Computed values

At the r2SCAN meta-GGA level, a vacancy of O in rutile SnO2 [P42/mnm] (charge 0, atom: Sn with 5 O at 2.06 to 2.07 Å, 2.0 Å from the defect) (remark: the vacancy's electrons may be shared out unevenly) shows a ground-state Bader charge of Sn of 2.22 e and a defect-induced change in the Bader charge on tin of -0.36 e.

At the r2SCAN meta-GGA level, the Hᵢ-Sn_{Si} associate in low quartz (SiO₂) (charge +1, atom: Sn with 4 O at 1.89 to 2.09 Å, part of the defect) shows a ground-state Bader charge of Sn of 2.51 e.